Calculations on InBiSb2Ga2Te9 (Cm) with SOGGA (remark: doubtful: it includes the strain energy of another functional's geometry) yield a ΔH_mix relative to Bi2Sb2Ga2Te9 (C2/m) and In2Sb2Ga2Te9 (C2/m) of 2.494 meV/atom.